| Compound | Symmetry | Method | ⟨ε_2^inter⟩ (800–2500 nm) |
|---|---|---|---|
| La2Pd3AlGe4 | P-4m2, No. 115 | DFT (r2SCAN) | 25 |
| Ca2ZrPt3Ge4 | P-4m2, No. 115 | DFT (r2SCAN) | 32 |
| Hf4SiC2 | Cmcm, No. 63 | DFT (r2SCAN) | 24 |
| FeCo5Al4 | P4/mmm, No. 123 | DFT (r2SCAN) | 30 |
| ordered Zr0.25Ti0.75As | P3m1, No. 156 | DFT (r2SCAN) | 37 |
| YRh4Sn3 | R-3m, No. 166 | DFT (r2SCAN) | 31 |
| ScPt | Cmcm, No. 63 | DFT (r2SCAN) | 26 |
| YPtGe | Pnma | DFT (r2SCAN) | 20 |